Task: estimate the AM05 result for NbW [R3̄m, #166] (remark: doubtful: it includes the strain energy of another functional's geometry).
Answer: energy relative to the ordered Cmmm structure 2.050 meV atom⁻¹

Q: What does PBE+rVV10L give for WMo [I4₁/amd, #141] (remark: doubtful: it includes the strain energy of another functional's geometry)?
A: The energy relative to the ordered Cmmm structure is -0.009 meV atom⁻¹.

Task: estimate the PET-MAD-S 1.6 (machine-learned potential) result for Y₃AlN₄ [Cmmm, #65] (Imma order).
Answer: energy relative to the ordered Cmmm structure -0.411 meV atom⁻¹

Task: estimate the EAM (force field) result for TaMo [R3̄m, #166].
Answer: energy relative to the ordered Cmmm structure 5.615 meV atom⁻¹